DFT results

rhombohedral ordered LaIn<sub>0.75</sub>Ga<sub>0.25</sub> in R-3m; PET-OMAD-S (machine-learned potential); formation energy per atom: -0.5 eV atom⁻¹
tetragonal Pt<sub>5</sub>InSi in P4/mmm; AM05; density of states within about 0.2 eV of the Fermi energy: 0.456 states/eV per atom
orthorhombic ReTiMo<sub>2</sub>Te<sub>8</sub> in Pmm2; GGA-PBEsol; net magnetization: 0.0 μ_B/atom
tetragonal ordered NaIn<sub>0.5</sub>Ga<sub>0.5</sub>S<sub>2</sub> in I-42m; r²SCAN; formation energy per atom: -1.1 eV atom⁻¹
cubic MgTiIrGa in F-43m, +1% uniaxial strain along [111]; HSE; lattice parameter a: 6.202 angstrom; density: 9.303 g/cc; average nearest-neighbor distance: 2.676 angstrom; shortest bond length from Ti to its first coordination sphere: 2.674 angstrom; distance from Ti to its farthest first-shell neighbor: 2.719 angstrom; strain averaged over the two transverse directions: -0.206 %
LaInGe2 in P-3m1; HSE; formation energy per atom: -0.5 eV atom⁻¹
tetragonal B<sub>3</sub>N<sub>2</sub>P in I-4m2; r²SCAN; calculated band-gap energy: 1.6 eV
cubic Cs<sub>3</sub>OI in Pm-3m; HISS+SOC; electron band mass: 0.34 mₑ
rhombohedral Fe<sub>3</sub>Ag<sub>3</sub>O<sub>4</sub> in R-3m; PET-OMat-S (machine-learned potential) (remark: not the ground state); B<sub>0</sub>: 27 GPa
hexagonal Mn<sub>2</sub>Ge in P6<sub>3</sub>/mmc, -0.5% biaxial strain in the (0001) plane; r²SCAN; minimum optical phonon frequency ω<sub>min</sub> at the Γ point (imaginary modes negative): 123.9 1/cm
4H-SnS<sub>2</sub> in P6<sub>3</sub>mc, +3.38% shear strain between [1-100] and [0001]; rev-vdW-DF2; energy relative to the unstrained structure: 0.824 meV/atom; shearing stress: 0.338 GPa
tetragonal AgCuZnSiSe<sub>4</sub> in I-4, +1% biaxial strain in the (100) plane; LDA; volume per atom: 22 Å³/atom
Ag3Cl2At in Imm2; GGA-PBEsol (remark: doubtful: it relaxed to a cell whose proportions differ from the given one's by over 8%); formation energy per atom: -0.3 eV atom⁻¹
tetragonal WPd<sub>3</sub> in I4/mmm, at 5 GPa; r²SCAN; volume per atom: 14 Å³/atom
trigonal SrSbPO<sub>6</sub> in P312; LAK; formation energy per atom: -2.3 eV atom⁻¹
tetragonal Li<sub>2</sub>PdH<sub>4</sub> in I4/mmm; GGA-PBEsol; static k value: 9
tetragonal ordered Mg<sub>0.5</sub>Zn<sub>0.5</sub>Hf in P4mm; HSE; calculated band-gap energy: 0.0 eV
WTiS3Te in P3m1; r²SCAN (remark: doubtful: it includes the strain energy of another functional's geometry); formation energy per atom: -0.9 eV atom⁻¹
MgCd3SSe3 in R3m, +2% biaxial strain in the (0001) plane, other dimensions held; r²SCAN (remark: without LO-TO splitting); top zone-centre optical mode: 294 1/cm
tetragonal ScAl<sub>2</sub>N<sub>3</sub> in I-4m2, +2% uniaxial strain along [001], other dimensions held; HSE; calculated band-gap energy: 3.6 eV
rhombohedral TiAlH<sub>6</sub> in R-3; LDA; density of states within about 0.2 eV of the Fermi energy: 0.301 states/eV per atom
monoclinic ScHf<sub>2</sub>Zr<sub>2</sub> in C2/m; r²SCAN; density: 8.426 g/cc; average nearest-neighbor distance: 3.162 angstrom; lattice parameter a: 10.07 angstrom; lattice constant b: 4.497 angstrom; cell length c: 7.133 angstrom; lattice parameter β (conventional cell): 134.5 degrees
rhombohedral NaSr<sub>2</sub>O<sub>6</sub>I in R-3; PBEsol+D3(BJ); formation energy per atom: -2.1 eV atom⁻¹
tetragonal TiPd<sub>2</sub> in I4/mmm, -3% uniaxial strain along [001]; SOGGA11; minimum optical phonon frequency ω<sub>min</sub> at the Γ point (imaginary modes negative): 126.7 1/cm